Calculated properties

Calculations on the elementary step *MoO2Cl2 + *AlH2 → *AlH2Cl + *MoO2Cl on the Mo(110) surface with harmonic transition-state theory on optB88-vdW//rev-vdW-DF2 (remark: the same calculation in rev-vdW-DF2 missed its lab check on barriers; close to its periodic image, so may depend on the cell's size; only an estimate, as no saddle converged) yield a log10 of the site-normalized forward rate constant in s⁻¹ at unit coverages, 200 °C of 7.5, a log10 of the site-normalized forward rate constant in s⁻¹ at unit coverages, 300 °C of 8.4, a log10 of the site-normalized forward rate constant in s⁻¹ at unit coverages, 400 °C of 9.1 and a log10 k_b (s⁻¹ per site, unit coverages) at 300 °C of 6.6.

With HSE06, we obtain for the (Ge_In–F_i) defect complex in c-indium oxide (charge +1, spin 1/2, on the In site with 6 O at a mean 2.18 Å, about C1 symmetry, nucleus: In with 6 O at 2.12 to 2.28 Å, 3.55 Å from the atom with the most spin) (remark: a lower, rearranged state exists; the isotropic part lacks core polarization) a Fermi contact hyperfine parameter a of ¹¹⁵In of -14.4 MHz and a ¹¹⁵In dipolar hyperfine coupling T (A∥ = A_iso + 2T) of -0.59 MHz.

Calculations on an isolated pair of neutral Ga and Nb atoms (lowest electronic state found, classical scattering by the repulsive part of the potential, by centre-of-mass energy) with scalar-relativistic r2SCAN (remark: not checked against measurements) yield a momentum-transport cross section for collisions at 100 eV of 4.25 Å², a momentum-transport cross section for collisions at 300 eV of 2.62 Å², a momentum-transport cross section for collisions at 1000 eV of 1.43 Å² and a momentum-transport cross section for collisions at 3000 eV of 0.769 Å².

Calculations on the band of the Al-Cl stretch of Cl bonded to Al and Mo (mixed with the motion of the slab's own bonds; 3 modes per cell) at the reacting site after the step MoOCl4 → MoOCl3* + Cl* on bare Al(111) (1.1 nm² cell) with PBEsol (remark: the product may have lower forms) yield a mean internuclear distance r of the bonds taking part in the stretch of 2.326 Å.

Calculations on the gas-phase dissociation TiCl3(OiPr) → TiCl3 + OiPr with ωB97M-V//ωB97X-D3(BJ) (remark: not checked against measurements) yield an energy required to break the bond at T = 0 K of 3.95 eV.

With a collision-limit estimate on r2SCAN-D4//PBE0-D3(BJ), we obtain for the gas-phase reaction SiCpMe3 → SiCpMe2 + Me (remark: not checked against measurements) a log10 of the upper-bound first-order rate constant (s⁻¹) in the high-pressure limit at 200 °C of -20.2, a log10 of the upper-bound first-order rate constant (s⁻¹) in the high-pressure limit at 300 °C of -13.4 and a log10 of the upper-bound first-order rate constant (s⁻¹) in the high-pressure limit at 400 °C of -8.7.

With r2SCAN, we obtain for Ir on Si's site in β-Si3N4 (space group P63/m) (net spin 1 μB at charge -2 and 0 μB at charge -3, in a metastable form at charge -2) (remark: the spin is unsure; one vibration describes it poorly; such values missed their lab check) an electron–phonon coupling strength (Huang–Rhys factor) in charge state -2, from the geometry of charge state -3 of 50, an effective phonon energy ħΩ in charge state -2, along the -2/-3 configuration coordinate of 25 meV, an electron–phonon coupling strength (Huang–Rhys factor) in charge state -3, from the geometry of charge state -2 of 20, an effective phonon energy ħΩ in charge state -3, along the -2/-3 configuration coordinate of 45 meV and an emission FWHM at 0 K for hole capture in charge state -3 of 0.48 eV.

Calculations on an O atom (neighbours Zn at 1.85 Å (which has 4 O), Zn at 1.86 Å (4 O), In at 2.02 Å (6 O); 3.45 Å from the defect) at an O vacancy (charge +2; the missing O was bonded to 4 Zn; nearest metals Zn at 2.4 Å, Zn at 2.5 Å, Zn at 2.6 Å, Zn at 2.6 Å and Zn at 3.3 Å) in amorphous indium zinc oxide with an atomic In:Zn ratio of 1:3 with r2SCAN (remark: such values missed their lab check; a learned potential made the glass; includes a lasting rearrangement of the glass) yield a ¹⁷O quadrupolar coupling constant C_Q of 4.96 MHz and a η (EFG) of 0.45.